DFT results

CuAgAl2S2Te2 in C2, P1 order with 50% unlike pairs by PBEsol+D3(BJ) (remark: doubtful: it includes the strain energy of another functional's geometry) => formation energy from the elements -0.45 eV per atom